At the RPBE on rescaled r²SCAN geometries level, interstitial P in TaN (P-62m) (P takes a site of N and pushes that atom out, under 1 bar each of PH3 and H2, if no compound forms) (remark: not checked against measurements; the small cell strains the interstitial, raising its energy) shows a log10 of the solubility in P atoms per host atom (100 °C) of -61.5, a log10 of the solubility in P atoms per host atom (400 °C) of -33.8 and a log10 of the solubility in P atoms per host atom (800 °C) of -20.9.